CaCd2Cl6 in P-31m was studied in r²SCAN, where its bulk modulus equals 40 GPa.